When a (10-10)-oriented surface of Bi2ZnO6 (P-31m, trigonal) (9.5 Å thick) is calculated with hybrid DFT (HSE06), the electron affinity (EA) is 6.17 eV.
When a (0 1 0)-oriented surface of Zn2MgO3 (Cc, monoclinic) (4.8 Å thick) is calculated with HISS, the electron affinity (EA) is 2.72 eV.